First-principles data

r2SCAN-D4//ωB97X-D3(BJ) run on gas-phase dissociative ionization e⁻ + SiCl(NMe2)3 → SiCl(NMe2)2⁺ + NMe2 + 2 e⁻ (remark: not checked against measurements) finished: thermodynamic threshold energy at 0 K = 9.70 eV
RPBE on rescaled r2SCAN geometries run on tungsten silicide in I4/mmm, freestanding 1.95-nm-thick (001)-oriented thin film, 15-atomic-layer slab, Si-terminated on both sides, unrelaxed spacing of 1.29 Å to the subsurface W layer (remark: this method missed its lab check on elements' work functions) finished: workfunction ϕ = 4.44 eV
DD-PBE0 on HSE06 geometries run on zinc-blende SiGe, defect pair of a P atom occupying a Ge lattice site and a Si monovacancy, an ordered alloy, charge -2, spin 1/2, about Cs symmetry, nucleus: Ge with 3 Si at 2.42 to 2.47 Å, with the most spin, mean of 2 alike finished: spin-up minus spin-down electron count in the atom's Voronoi cell = 0.180 electrons
PBEsol run on perovskite CaTiO3:Sn (7 Sn_Ti per 8 f.u.), single stress-free SQS, space group P-1, pseudocubic axes a ≤ b ≤ c, single-domain response at 0 K and constant strain (remark: not checked against measurements; r2SCAN+rVV10 overestimates undoped CaTiO3's permittivity) finished: effective k value along a over ±1 MV/cm = 29.5, induced dipole moment per unit volume along a at 1 MV/cm = 2.52 μC/cm2, stored energy density ∫E dP from 0 to 1 MV/cm along a = 1.26 J/cm³
PBEsol on r2SCAN geometries run on one Al interstitial in FSG (SiOF) with 7% F, q = +1 e, averaged over the simulation cells (remark: not checked against measurements; the glass is a bond-switching model) finished: barrier for 10 Å migration out of its deepest site = 2.32 eV
r2SCAN run on a-InGaZnO (In:Ga:Zn = 5:1:6), Zn atom (bonded to 4 O; 3.73 Å from the defect) at an O vacancy holding two H (charge 0; as two H on metals; the missing O was bonded to 3 In; nearest metals In at 2.0 Å, In at 2.4 Å, In at 2.5 Å, In at 2.6 Å and In at 3.1 Å) (remark: such values missed their lab check; a learned potential made the glass; includes a lasting rearrangement of the glass) finished: ⁶⁷Zn NMR quadrupolar coupling parameter C_Q = 16.0 MHz, electric-field-gradient (EFG) asymmetry η = 0.73
r2SCAN with semicore states run on a-InGaZnO (In:Ga:Zn = 1:1:2), O atom (bonded to 1 In and 3 Zn at 1.94 to 2.21 Å), defect-free quenched configuration #2 (remark: such values missed their lab check; a learned potential made the glass; the sign means little, as η is near 1) finished: ¹⁷O NMR quadrupolar coupling parameter C_Q = -2.63 MHz
r2SCAN run on interstitial hydrogen in amorphous indium gallium zinc oxide (In:Ga:Zn = 4:1:1), q = -1, hydroxyl with O–Zn = 1.99 Å and O–In = 2.09 Å, next O at 1.64 Å from H (remark: a learned potential made the glass; this method's wavenumbers just missed their lab check) finished: harmonic wavenumber of the O–H stretching mode = 2959 cm⁻¹, R_O-H = 1.002 Å, q_Bader(H) = 0.63 e